Computed values

[r2SCAN] Al12Mg16Y (#217): density = 2.33 g/cm³, energy above competing phases = 6 meV/atom, cohesive energy = 2.65 eV/atom, states at Fermi level = 0.39 per eV per atom
[r2SCAN] Fe5GeB2 (#140): density = 7.55 g/cm³, energy above competing phases = 37 meV/atom, cohesive energy = 5.11 eV/atom, states at Fermi level = 0.47 per eV per atom
[r2SCAN] Cu5S4 (#156): density = 5.02 g/cm³, energy above competing phases = 48 meV/atom, cohesive energy = 3.71 eV/atom, states at Fermi level = 0.24 per eV per atom
[r2SCAN] tI32-BaGe3, without spin polarization: density = 6.00 g/cm³, cohesive energy = 3.74 eV/atom, states at Fermi level = 0.391 per eV per atom